{"compound": "Mg/Ge(110) Schottky junction", "method": "r2SCAN", "interface energy [J/m²]": 0.202}
{"compound": "Cu/InAs(110) Schottky junction", "method": "r2SCAN", "interface energy [J/m²]": 1.02}
{"compound": "Er3Si5/Ge(111) Schottky junction", "method": "r2SCAN", "interface energy [J/m²]": -0.0974}
{"compound": "ZrGe2/CdSe(10-10) Schottky junction", "method": "r2SCAN", "interface energy [J/m²]": -0.246}
{"compound": "Ag on CdS(000-1)", "method": "r2SCAN", "interface energy [J/m²]": 0.652}
{"compound": "PtSi/InGaAs2(110) Schottky junction", "method": "r2SCAN", "interface energy [J/m²]": 0.759}
{"compound": "ZrSi2 on Cd2SeTe(110)", "method": "r2SCAN", "interface energy [J/m²]": 0.317}
{"compound": "Ir/SiGe(001) Schottky junction", "method": "r2SCAN", "interface energy [J/m²]": -0.890}
{"compound": "NiSb/GaP(001) Schottky junction", "method": "r2SCAN", "interface energy [J/m²]": 1.01}
{"compound": "Gd3Si5 on BeTe(001)", "method": "r2SCAN", "interface energy [J/m²]": -0.555}
{"compound": "Hf/Cd2SeTe(110) Schottky junction", "method": "r2SCAN", "interface energy [J/m²]": -0.0246}
{"compound": "Ti5Ge3/GaP(001) Schottky junction", "method": "r2SCAN", "interface energy [J/m²]": 0.283}
{"compound": "Bi on Si(001)", "method": "r2SCAN", "interface energy [J/m²]": 0.647}
{"compound": "Gd3Si5/Si(001) Schottky junction", "method": "r2SCAN", "interface energy [J/m²]": 1.15}
{"compound": "ZrGe2/In2AsP(001) Schottky junction", "method": "r2SCAN", "interface energy [J/m²]": -0.182}
{"compound": "AuGa2/ZnS(110) Schottky junction", "method": "r2SCAN", "interface energy [J/m²]": 0.707}
{"compound": "Ni2Ge on Ga2AsSb(110)", "method": "r2SCAN", "interface energy [J/m²]": 0.800}
{"compound": "Nb/CdSe(0001) Schottky junction", "method": "r2SCAN", "interface energy [J/m²]": -0.0327}
{"compound": "Ir/ZnS(001) Schottky junction", "method": "r2SCAN", "interface energy [J/m²]": 2.02}
{"compound": "Y3Si5/ZnS(110) Schottky junction", "method": "r2SCAN", "interface energy [J/m²]": -0.312}
{"compound": "Pd2Si/InGaAs2(001) Schottky junction", "method": "r2SCAN", "interface energy [J/m²]": 0.969}
{"compound": "Al/Ge(110) Schottky junction", "method": "r2SCAN", "interface energy [J/m²]": 0.852}
{"compound": "Gd on CdZnTe2(110)", "method": "r2SCAN", "interface energy [J/m²]": -2.25}
{"compound": "Y3Si5/Si(111) Schottky junction", "method": "r2SCAN", "interface energy [J/m²]": 0.236}